Q: What does HSE06 hybrid DFT give for Mn on Zr's site in HfZrO4 [P-1] (an ordered alloy) (remark: this charge state isn't settled)?
A: The dNN(Mn–O) at q = +3 is 1.66 Å, the manganese displacement from the lattice site in the +3 charge state is 0.61 Å, the dNN(Mn–O) at q = +1 is 1.84 Å, the manganese displacement from the lattice site in the +1 charge state is 0.39 Å, the dNN(Mn–O) at q = 0 is 1.84 Å and the manganese displacement from the lattice site in the 0 charge state is 0.29 Å.